At the DFT (r2SCAN) level, CuPdLa2 (P4/mmm) shows an average volume per atom of 24.5 Å³/atom. According to DFT-PBEsol, CaSn2 (P-3m1) (+4.5% uniaxial strain along [11-20]) has an energy relative to the unstrained structure of 3.984 meV atom⁻¹ and an axial stress under uniaxial loading (tensile positive) of 1.116 GPa. According to DFT (LDA), CsCl-type CoSi (Pm-3m) (uniaxial strain ε = +0.5% along [001]) has a net magnetic moment μ of 0.24 Bohr magnetons per atom. At the SevenNet-0 (machine-learned potential) level, NbAg3Se2Te2 (Cmm2) shows a Hill-averaged shear modulus GH of 6.62 GPa, an E_Hill of 18.00 GPa, a polycrystalline Poisson's ratio ν (Hill average) of 0.360, a vL (polycrystal) of 2.374 km s⁻¹, an aggregate shear-wave velocity VS of 1.111 km s⁻¹ and a Debye temperature from elastic constants of 117.2 K. At the r2SCAN+D3(BJ) level, ThMgI6 (P-31m) shows an a-axis lattice constant of 7.381 Å, a unit cell dimension c of 7.339 Å, a crystallographic density Dx of 4.881 g/cm^3, a mean nearest-neighbour (NN) spacing of 2.964 Å and an average distance between I and its 2 nearest neighbours of 3.010 Å. At the DFT (r2SCAN) level, GaAu2AlBa (I-4m2) (in the BaMgAu2Ga lattice) shows a density of states N(E) averaged over approximately EF ± 0.2 eV of 0.481 states/eV per atom, an orientationally averaged unscreened plasma frequency of 5.157 eV, an intraband plasma frequency ωp (E ∥ ab) of 5.836 eV, a Drude ħω_p (c-axis component) of 3.417 eV, an orientation-averaged ρλ product of 14.10 10⁻¹⁶ Ω m² and an in-plane ρ0 × λ (⊥ c) of 10.98 10⁻¹⁶ Ω m². According to DFT (r2SCAN), Tl2TeS4 (I4/m) has a crystallographic density Dx of 5.642 g/cm^3, a mean nearest-neighbour (NN) spacing of 2.596 Å, an a-axis lattice constant of 7.457 Å, a unit cell dimension c of 7.035 Å and an average distance between Tl and its 4 nearest neighbours of 2.580 Å. According to DFT (LDA), InKCl2 (R-3m) (remark: doubtful: it relaxed to a cell whose proportions differ from the given one's by over 8%) has an orientationally averaged effective hole mass (harmonic average) of 1.298 m0. At the DFT-PBEsol level, Zn3RuFe2 (P4/mmm) (in the Fe2RuAl3 lattice) shows a net magnetic moment μ of 0.82 Bohr magnetons per atom. At the hybrid DFT (HSE06) level, Pt4ScHfMg2Sr2 (C222) shows an average volume per atom of 22.6 Å³/atom. At the BEEF-vdW level, CrCo2S4 (P-42m) (remark: doubtful: it relaxed to a cell whose proportions differ from the given one's by over 8%) shows a heat of formation of -0.50 eV per atom. At the OFR2 level, Zn2RuLu (I4/mmm) (remark: doubtful: it includes the strain energy of another functional's geometry) shows a heat of formation of -0.32 eV per atom.